Simulation summary

PET-OMat-S (machine-learned potential) predicts that ordered Cd0.6Hg0.4S0.8Se0.2 [I-4m2, #119] has a single-crystal elastic constant C44 of 24.47 GPa, a νH of 0.349, a polycrystalline longitudinal sound velocity of 3.524 km s⁻¹, a vt (polycrystal) of 1.696 km s⁻¹ and a θD from elastic constants of 188.8 K.
HSE predicts that Cu3KRb2As2 [R-3m, #166] has a theoretical band-gap energy of 2.10 eV.
r²SCAN predicts that LaRuMnSi2 [I-4m2] has a volume per atom of 17.7 Å³ per atom.
r²SCAN gives Al3Cu3Co [R3m, #160] a net magnetic moment μ of 0.15 Bohr magnetons per atom.
MS-PBEl gives NiRuF6 [R-3, #148] (constrained to the FeNiF6 lattice) a theoretical band-gap energy of 0.00 eV.
GGA-PBEsol gives ZrPdSn [Pnma] an average DOS within approximately ±0.4 eV of the Fermi level of 0.675 states/eV per atom.
HSE predicts that cubic MnKCl3 (under 2 GPa) has an orientationally averaged effective hole mass (harmonic average) of 1.041 m_e and a largest local spin magnetic moment μ_spin of 4.530 μB. Measurements on MnKCl3 (orthorhombic, Pnma) at ambient pressure find an ordered moment of 3.78 μB (for Mn, 1.4 K).
GW (G₀W₀@PBEsol) gives LaF3 [P63/mmc] (-1% uniaxial strain along [0001]) a theoretical Eg^dir of 10.76 eV and a 50th-percentile optical transition energy of 16.24 eV. In the lab, unstrained LaF3 (P-3c1) shows a band gap of 10.0 eV (approximate).
GGA-PBEsol predicts that CoIrMo4Si2 [P-4m2, #115] has a formation energy of -0.11 eV/atom.
AM05 gives Ba3ZnO4 [R-3c] a volume per atom of 18.5 Å³ per atom.
PET-OMAD-S (machine-learned potential) predicts that ordered In0.5Al0.5S [I-42d, #122] (remark: doubtful: it includes the strain energy of another functional's geometry) has a formation energy of -0.73 eV/atom.
SOGGA gives Ag3Pb2BaO6 [C2/m, #12] a formation energy of -0.88 eV/atom.
r²SCAN gives Fe2CdO4 [Imma, #74] (constrained to the MgFe2O4 lattice) a net magnetic moment μ of 0.00 Bohr magnetons per atom.
GGA-PBEsol gives LaCrC2 [Amm2] a distance from carbon to the furthest atom in its first coordination sphere of 1.440 angstrom.
GGA-PBEsol predicts that Zn3AuTi4 [P4/mmm, #123] has a formation energy of -0.26 eV/atom.
MACE-MPA-0 (machine-learned potential) gives K2Mg2SbBi [P21/m] a volume per atom of 33.7 Å³ per atom.